Computed values

DFT (LDA) predicts that Pt incorporated on the Mn sublattice in AlMn [Pm-3m, no. 221] (x_Pt = 25%) has a density of states within about 0.4 eV of the Fermi level of 0.745 states/eV per atom, a spin polarisation near the Fermi level of -64.19 %, a net spin moment of the cell of 4.396 μB and a largest spin moment on one atom of 1.462 μB. DFT-PBEsol predicts that CaIrSn(100) surface [P4/nmm, no. 129] (film 11.0 angstroms in thickness) has a surface energy of 0.99 J/m². PBEsol+SOC predicts that the neutral H interstitial in GeHfO8Ti2 [Pm, no. 6] (periodic cell with 24 atoms) (remark: doubtful) has a net spin moment of the cell of 0.999 μB and a largest spin moment on one atom of 0.282 μB. DFT-PBEsol gives FePTi(10-10) surface [P-62m, no. 189] (film 5.1 angstroms in thickness) a mean distance to the nearest neighbour of 2.341 Å, a distance between the film's outermost nuclei of 4.088 Å and a shortest distance between two atoms of 2.296 Å. r2SCAN+D3(BJ) gives GaInPSb [I2_12_12_1, no. 24] a computed widest gap near the Fermi level of 0.740 eV and a computed gap between filled and empty levels of 0.740 eV. DFT-PBEsol gives C3HfN2Y4 [Cm, no. 8] a density of states within about 0.4 eV of the Fermi level of 0.476 states/eV per atom and an energy of mixing from Y4HfN5 and Y4HfC5 in the I4/m structure of 4.467 meV/atom. PET-OMAD-S (machine-learned potential) predicts that Ge2W [Cmcm, no. 63] has a formation energy of 0.16 eV per atom. r2SCAN+D3(BJ) gives As2BiSbSe2Te4 [Pm, no. 6] (remark: doubtful: the cells may differ in a second way, such as a distortion that only some of them made, so their differences needn't come from the stated change) an energy of mixing from Bi3SbSe2Te4 and As3SbSe2Te4 in the R3m structure of 20.28 meV/atom. TM gives Cu2HgIn2S5(010) surface [Cm, no. 8] (film 7.9 angstroms in thickness) a computed smallest direct gap of 0.696 eV. SevenNet-0 (machine-learned potential) gives Cs2I3Rb [Immm, no. 71] a lowest optical phonon at the zone centre (negative if imaginary) of 11.80 cm⁻¹. r2SCAN+D3(BJ) gives IrN3Sr3(0001) surface [P6_3/m, no. 176] (film 13.1 angstroms in thickness) (remark: doubtful) a work function of 2.85 eV. DFT-PBEsol predicts that the (001) surface of HfTi2VO8 [Immm] (9.9 Å film) has a density of states within about 0.2 eV of the Fermi level of 0.275 states/eV per atom, a spin polarisation near the Fermi level of 98.22 % and a largest spin moment on one atom of 0.660 μB. hybrid DFT (HSE06) predicts that Au3Pd4(010) surface [Immm, no. 71] (film 5.9 angstroms in thickness) has a density of states within about 0.2 eV of the Fermi level of 0.485 states/eV per atom. PET-OMAD-S (machine-learned potential) gives InLaGa [P-62m] a bulk modulus of 61 GPa. PET-OMat-S (machine-learned potential) gives Co4InS8 [F-43m, no. 216] a shear modulus (Hill average) of 27.18 GPa, a Young's modulus (Hill average) of 71.82 GPa, an elastic constant C11 of 91.31 GPa, an elastic constant C12 of 54.71 GPa, an elastic constant C44 of 35.44 GPa and a Poisson's ratio (Hill average) of 0.321. r2SCAN+SOC gives In incorporated on the Bi sublattice in BiNiTe [P3m1, no. 156] (on 1 of 9 sublattice sites) (remark: doubtful: it includes the strain energy of another functional's geometry) a substitution energy of 0.10 eV.